With r2SCAN+U, we obtain for the Ti 2p3/2 core level of orthorhombic CaTi₂O₄ (calcium titanium oxide) (space group No. 63) a binding energy EB (E_VBM = 0) of 457.15 eV. Calculations on the Zr 3d core level of tetragonal Pb₂ZrTiO₆ (lead zirconium titanium oxide) (space group No. 107) (reference: zirconium, in space group 194) with r2SCAN yield a binding energy EB (E_VBM = 0) of 179.52 eV, a core-level binding energy shift of 0.72 eV, an initial-state core-level shift of -1.24 eV and a screening contribution to the core-level shift of 1.96 eV.